{"formula": "triclinic Cs4HgP2S8", "sg": "P-1", "xc": "r2SCAN+rVV10", "mean Bader basin volume (Cs) [Å³]": 37.3, "mean Bader basin volume (Hg) [Å³]": 26.9, "mean Bader basin volume (P) [Å³]": 10.2, "mean Bader basin volume (S) [Å³]": 32.7}
{"formula": "tetragonal NaAgMnI4", "sg": "I-4", "xc": "r2SCAN+U+rVV10", "mean Bader charge (Na) [e]": 0.86, "mean Bader charge (Ag) [e]": 0.33, "mean Bader charge (Mn) [e]": 1.16, "mean Bader charge (I) [e]": -0.59}
{"formula": "Ce(IO3)2F2", "sg": "Pna21", "xc": "r²SCAN", "bulk modulus [GPa]": 47}
{"formula": "LaMn2Si2", "sg": "I4/mmm", "xc": "r²SCAN", "unscreened plasma energy of free electrons [eV]": 2.45, "least unscreened plasma energy over polarisations [eV]": 2.21, "lowest plasmon [eV]": 14.83, "sunlight absorbed by an opaque piece [%]": 52, "daylight through a 10 nm film [%]": 20, "width of hyperbolic range [eV]": 0.00}
{"formula": "tetragonal ordered MgIn0.5Ga0.5", "sg": "P4/mmm", "xc": "r²SCAN", "mean Bader charge (Mg) [e]": 1.48, "mean Bader charge (In) [e]": -1.24, "mean Bader charge (Ga) [e]": -1.73}
{"formula": "orthorhombic V6Mo5Si", "sg": "Immm", "xc": "r²SCAN", "reflectance (450 nm) [%]": 57, "reflectance (550 nm) [%]": 59, "reflectance (633 nm) [%]": 62, "reflectance (650 nm) [%]": 62}
{"formula": "ZnBeTe2", "sg": "I-42d", "xc": "HSE06", "calculated least direct gap [eV]": 2.83, "calculated band gap with spin-orbit coupling [eV]": 2.47, "calculated least direct gap with spin-orbit coupling [eV]": 2.52}
{"formula": "rhombohedral Ba12PtAg6", "sg": "R-3", "xc": "r²SCAN", "electrons per atom (filled shells, Ba 5p)": 6.0, "band centre from the Fermi level (filled shells, Ba 5p) [eV]": -14.69, "electrons per atom (filled shells, Pt 5d)": 9.5, "band centre from the Fermi level (filled shells, Pt 5d) [eV]": -3.41, "electrons per atom (filled shells, Ag 4d)": 9.9, "band centre from the Fermi level (filled shells, Ag 4d) [eV]": -5.12}
{"formula": "orthorhombic La2Pd5Ga5", "sg": "Pmmm", "xc": "r²SCAN", "permittivity at 633 nm (ε1)": -3.3, "permittivity at 633 nm (ε2)": 12}
{"formula": "tetragonal LaIrAl5", "sg": "P4/mmm", "xc": "r²SCAN", "nearest neighbours (Ir–Al) [Å]": 2.55, "nearest neighbours (La–Al) [Å]": 3.09}
{"formula": "Dy3ONS2", "sg": "C2/m", "xc": "r²SCAN", "hole mass (at 10° from a) [m_e]": 0.61, "hole mass (along b) [m_e]": 1.3, "hole mass (at 10° from the normal to the ab plane) [m_e]": 6.3}
{"formula": "HfIr2Si2", "sg": "I4/mmm", "case": "193Ir Mössbauer spectrum", "xc": "r²SCAN", "isomer shift against Ir metal (Ir) [mm/s]": -0.13}